Simulation summary

rhombohedral Nb2VCr2N5 in R3m, no. 160; PBEsol; theoretical density: 7.320 g/cm³; mean nearest-neighbour (NN) spacing: 2.050 Å; lattice parameter a: 3.019 Å; c lattice constant: 35.43 Å; mean distance d_avg of the 6 nearest atoms from the Nb site: 2.168 Å
tetragonal ScHfCu4Ga2 in P4/mmm, no. 123; PBEsol; optical reflectance for 589 nm light: 66.64 %; RI at 589 nm: 1.806; absorption index k at 589 nm: 3.712; RI at 193 nm: 1.148; absorption index k at 193 nm: 2.383
rhombohedral Hf2AlN in R3m, no. 160; PET-OMAD-S (machine-learned potential); bulk modulus: 148 GPa
monoclinic NbMn2Te6 in C2/m, no. 12, +1.6% biaxial strain in the (010) plane, other dimensions held; rVV10; total magnetic moment per atom: 0.47 μB/atom